At the HSE06-D3(BJ)//r2SCAN+rVV10 level, the reaction O-H* + GeBr4 → O-GeBr3* + HBr (first ligand exchange) on hydroxylated monoclinic HfO2(-111), with 2.3 terminal OH and 2.3 bridging OH per nm² (1.31 nm² cell) (remark: r2SCAN+rVV10 missed its lab check on barriers; other bonds change too) shows an activation barrier from an intermediate of 0.82 eV, a transition state energy E_TS referenced to the non-interacting reactants of -0.75 eV, a reverse reaction barrier, measured from an intermediate of 1.19 eV and an overall energy barrier including desorption (largest rise from any state to a subsequent one) of 1.38 eV.
At the hybrid DFT (HSE06) level, Hf-site Rh (Rh_{Hf}) in HfO4Zr (space group Pc, no. 7) (polar orthorhombic phase, Hf and Zr in alternate (001) planes, charge 0, spin 1/2, about C1 symmetry, nucleus: Zr with 7 O at 2.06 to 2.29 Å, 3.62 Å from the atom with the most spin) shows a site spin magnetisation (Voronoi-cell integration) of 0.006 electrons, an integrated s spin density inside the atomic PAW sphere of 0.002 electrons, a N_p↑ − N_p↓ in the atom's PAW sphere of 0.001 electrons and a d-projected spin magnetization within the atom's PAW sphere of 0.004 electrons.
At the LAK on r2SCAN geometries level, an O atom (neighbours Ga at 1.81 Å (which has 3 O), Zn at 1.95 Å (4 O), In at 2.14 Å (5 O); 1.96 Å from the defect) at an O vacancy holding one H (charge +1; as H on metal; the missing O was bonded to 1 In, 2 Ga and 1 Zn; nearest metals Ga at 1.8 Å, Zn at 2.2 Å, In at 2.4 Å, Ga at 3.1 Å and Zn at 3.5 Å) in amorphous In-Ga-Zn oxide (In:Ga:Zn = 2:3:1) (remark: such values missed their lab check; a learned potential made the glass; includes a lasting rearrangement of the glass) shows a ¹⁷O quadrupolar coupling constant C_Q of 4.84 MHz and an asymmetry parameter η of the electric field gradient tensor of 0.21.
At the hybrid DFT (HSE06) level, a regular As–As bond carrying 2 additional F atoms, near the Al2O3/As-terminated In0.5Ga0.5As(001) interface (1.2 Å beneath the top (001) surface of In0.5Ga0.5As, As-terminated, in contact with Al2O3, interface 1) (remark: one site in one model; the passivant doesn't stay bonded at the defect; the defect moves or rebonds away from this site; this method missed its lab check) shows an A_iso(75As) of the atom with the highest spin population, q = -1 of 261.0 MHz.
According to ωB97M-V/SMD//B3LYP-D4 with no outer waters, the aqueous conversion of [Ti(C6H4O2)2(OH)2]²⁻ (distorted octahedral, singlet, ligand bound by 4 phenolic O) to [Ti(C6H4O2)(C6H5O2)(OH)3]²⁻ (octahedral, singlet, ligand bound by 3 phenolic O, protonated at phenolic O) (balanced by liquid water; ligand, in any protonation state: catecholate) (remark: not checked against measurements) has a change in standard Gibbs free energy at 25 °C of 28.4 kJ/mol.
According to DFT (r2SCAN), He migration by the interstitial mechanism in Pd2Si (space group P-62m) (at the highest saddle for diffusion within the (001) plane, He next to 3 Pd) has a closest He-Pd contact of 1.83 angstrom, a shortest distance from He to any Pd site of the undistorted host lattice of 1.44 angstrom and a He jump distance of 3.74 angstrom.
According to r2SCAN ΔSCF on r2SCAN+rVV10 geometries, an O atom (in C5HF6O2; bonded to C, and to 2 Zn of the surface) of reacted hexafluoroacetylacetone (enol) (split into C5HF6O2 (on Zn) and H (on O)) on fluorinated wurtzite ZnO(10-10) (F coverage 11.9 nm⁻²) (adsorbate coverage of 0.75 per nm²) (remark: its lab check passed, but had no case like this; the surface is metastable, as it has a lower form; other products may be lower) has an O 1s BE (vs. E_vac of the adsorbate-free surface, one-point calibration to experiment) of 538.62 eV, an O 1s relative binding energy (substrate line set to zero) of 1.45 eV, an O 1s core-level shift excluding final-state screening, relative to the same line of the substrate of 0.58 eV and a final-state (screening) contribution to the O 1s binding energy shift from the substrate line of 0.87 eV.
At the r2SCAN+rVV10 level, iron cluster containing 6 atoms, supported on copper(111) (most favorable adsorption geometry found, cluster unreacted with the surface) (remark: this method missed its lab check) shows an energy gain per atom on clustering of isolated adatoms (positive if clustering is favourable) of 0.70 eV, a binding energy of one atom to the rest of the adsorbed cluster, relative to an isolated adatom (positive if bound) of 0.95 eV, an E_f/atom, referenced to the bulk metal of 1.17 eV, an E_b/n relative to isolated gas-phase atoms (positive = bound) of 3.72 eV, a ΔE of fission into supported clusters of size 4 and 2 of 1.45 eV and a ΔE of fission into supported clusters of size 3 and 3 of 1.20 eV.
At the LAK on r2SCAN geometries level, an O atom (bonded to 2 In and 2 Zn; 3.48 Å from the defect) at interstitial H (charge -1; as H on metal; nearest metals Zn at 1.7 Å, Zn at 2.0 Å, In at 2.0 Å, In at 2.8 Å and Zn at 3.3 Å) in amorphous In-Zn mixed oxide with a molar In-to-Zn ratio of 1:2 (remark: such values missed their lab check; a learned potential made the glass; it may ionize in a larger cell; usually not the lowest form at this charge) shows a ¹⁷O quadrupolar coupling constant C_Q of 2.26 MHz.
According to DFT (r2SCAN), Be (space group P63/mmc, no. 194) (sheared along [-12-10] on (10-10), cell otherwise free to relax) (remark: not checked against measurements) has an engineering shear strain at peak shear stress of 14.9 %.
At the rev-vdW-DF2 level, an ordered monolayer of the phosphonic acid C12H24F3O3P (R-PO(OH)2 → RPO3H* + H*, R = 12,12,12-trifluorododecyl, H* on a surface anion) on clean AlN(10-10) surface (2.59 × 10¹⁴ molecules/cm², 2 per cell) (remark: this kind of calculation missed its lab check; such tilts were far too large; protons moved, so the layer isn't quite the equation's product) shows a mean θ_tilt (tail axis to surface normal) of 61 degrees.
At the HSE06 on r2SCAN+rVV10 geometries level, AlN (wurtzite), Ca content 8.33% and Ti content 8.33% of cation sites ((0001)-oriented film at +3% biaxial strain, single Al40Ca4Ti4N48 special quasirandom structure, lowest unconstrained polarization-switching path found for 48 formula units) (remark: not checked against measurements) shows an energy barrier to polarisation reversal, ΔE_b of 58.6 meV per formula unit.
According to DFT (r2SCAN), Sn (space group I41/amd) (white-tin-type structure, in shear on (110) along [001], other stresses relaxed) has a min. phonon freq. (7% shear strain, small-supercell q-points, excl. Γ acoustic modes, imaginary if < 0) of 0.79 THz.
At the transition-state theory on RPBE//r2SCAN+rVV10 level, the reaction TiCl3* → TiCl2* + Cl* (further dissociation; following TiCl4 → TiCl3* + Cl*; the grafted Ti is bonded to two Ge of the surface) on adsorbate-free Ge(100) reconstructed p(2×2) with buckled dimers (1.28 nm² surface cell) (remark: not checked against measurements; a spin crossing wasn't calculated) shows a log10(k/s⁻¹) at 100 °C of -10.2, a log10(k/s⁻¹) at 200 °C of -5.4, a log10(k/s⁻¹) at 300 °C of -2.3 and a log10(k/s⁻¹) at 400 °C of -0.1.
According to rev-vdW-DF2, the band of the skeletal bend at CH bonded to two C and Hf (mixed with the bend of CH bonded to two C and Hf; skeletal bend at Hf bonded to five C and three O; the higher in wavenumber of 2 such; 2 modes per cell) at the reacting site before the step O-Hf(C5H5)(OH)2* + H2O → O-Hf(OH)3* + CpH (earlier: HfCp(NMe2)3 binds at O-H and loses NMe2 as HNMe2, then H2O replaces the grafted group's NMe2 with OH, releasing HNMe2 (twice)) on hydroxylated α-cristobalite SiO2(101) (single silanols, 4.9 OH/nm²) (cell area 1.6 nm²) (remark: not checked against measurements) has an infrared band strength per cell for out-of-plane polarisation of 0.3 km/mol.
According to hybrid DFT (HSE06), substitutional Pt on the Si site with added H near the SiO2/Si(001) interface (3.6 Å from interface 1 on the Si side) (remark: one site in one model; not checked against measurements) has a passivation reaction energy referenced to molecular H2 (E_F at Si mid-gap, negative = exothermic) of 0.00 eV.
According to LAK on r2SCAN geometries, an O atom (neighbours Ga at 1.88 Å (which has 4 O), Ga at 1.93 Å (3 O), Zn at 2.07 Å (4 O), Zn at 2.09 Å (4 O); 3.27 Å from the defect) at an O vacancy holding one H (charge 0; as H on metal; the missing O was bonded to 1 Ga and 2 Zn; nearest metals Ga at 1.8 Å, Zn at 1.9 Å, Zn at 1.9 Å, Zn at 3.2 Å and Zn at 3.3 Å) in amorphous Ga-Zn oxide (Ga:Zn = 1:5) (remark: not checked against measurements; a learned potential made the glass; it may ionize in a larger cell; this form is never the stable one in HSE06) has a ¹⁷O isotropic hyperfine coupling constant of -99.0 MHz, a principal ¹⁷O HFCC (smallest in magnitude) of -89.0 MHz, an intermediate-magnitude principal value of the ¹⁷O hyperfine tensor of -90.0 MHz and a largest-magnitude principal component of the oxygen-17 hyperfine interaction of -119 MHz.
At the optB88-vdW//rev-vdW-DF2 level, Ru(C6H6)(chd) adsorbed on Al-terminated RuAl(100) precovered with 14.9 Al per nm² (1.61 nm² cell, chd: 1,3-cyclohexadiene) (remark: the same calculation in rev-vdW-DF2 missed its lab check on clean surfaces; the layer is metastable) shows a ΔE_ads (negative for stable adsorption) of -0.97 eV and a weakening of adsorption relative to the clean surface (positive if weaker) of -0.22 eV.
At the HSE06 at r2SCAN's lattice level, N-site P complexed with a F interstitial defect (P_{N}–F_{i}) in GaN (charge -1, Cs symmetry, local vibrational mode: the 2nd highest of 9, mostly of atoms other than the defect's F) (remark: the structure may be metastable in r2SCAN) shows a harmonic vibrational wavenumber of 800 cm^-1.
According to DFT (r2SCAN), an O atom (bonded to 1 In and 3 Zn; 3.35 Å from the defect) at interstitial H (charge -1; as a hydroxyl; nearest metals Zn at 2.3 Å, Ga at 2.6 Å, In at 2.7 Å, In at 2.7 Å and In at 2.8 Å) in amorphous In-Ga-Zn oxide (In:Ga:Zn = 1:2:1) (remark: not checked against measurements; a learned potential made the glass; metals trap two of the electrons, and in HSE06 such forms are almost never as stable as charge +1; includes a lasting rearrangement of the glass; without the cell's charged background, about 0.2 eV higher per unit of positive charge; with the core hole its sign may differ) has an initial-state O 1s core-level binding energy shift relative to the O average in the defect-free film of 0.53 eV and an initial-state oxygen 1s core-electron binding energy minus that of the same atom without the defect of 0.17 eV.
According to HSE06 ΔSCF on r2SCAN+rVV10 geometries, a Cl atom (bonded to Nb; Cl-Nb 2.37 Å) of intact adsorbed NbCl5 on bare α-Al2O3(0001) (coverage 0.73 per nm²) (remark: not checked against measurements; at best metastable, as a reacted form is lower; less sure, as electrons probably drifted into a level that the hole pulls down) has a ΔBE Cl 2p3/2 vs. gaseous NbCl5 reference averaged over 5 Cl atoms bonded to Nb of -2.46 eV.
According to ωB97M-V//ωB97X-D3(BJ), the formation of Pt(CH2)(CH3)(CO)2 and OH from Pt(CH3)2(CO)2 and a free O atom via gas-phase abstraction has an Eckart-barrier tunneling enhancement factor at the highest saddle point at 100 °C of 2.1, an Eckart-barrier tunneling enhancement factor at the highest saddle point at 200 °C of 1.7, an Eckart-barrier tunneling enhancement factor at the highest saddle point at 300 °C of 1.4 and an Eckart-barrier tunneling enhancement factor at the highest saddle point at 400 °C of 1.3.
At the LC-ωPBE-D3(BJ)/SMD//B3LYP-D4 level, the aqueous cleavage of the Si-O bond of SiF-O at a corner of the prism Si6O9, on the edge between its two triangles, whose other corners bear H (a cluster model of SiO2) by water (in neat water with 3 additional explicit waters, associative route) (remark: this method missed its lab check) shows a Gibbs free energy of the third intermediate (adduct) relative to the separated reactants at 25 °C of 56.9 kJ/mol, a G(TS4) − G(separated reactants) for Si-O cleavage at 25 °C of 59.8 kJ/mol and a relative Gibbs energy of the post-reaction complex (25 °C, separated reactants as zero) of 12.2 kJ/mol.
At the r2SCAN+rVV10 level, Pbcn-phase Hf0.5Zr0.5O2 with Sr and Nb substituting 6.25% and 12.5% of the cations, respectively (zero external stress, random alloy modelled by one Hf13Zr13Nb4Sr2O64 SQS) shows an average AIM (Bader) charge of Nb of 2.88 e, an average AIM (Bader) charge of Hf of 2.73 e, an average AIM (Bader) charge of Zr of 2.69 e, an average AIM (Bader) charge of Sr of 1.61 e and an average AIM (Bader) charge of O of -1.33 e.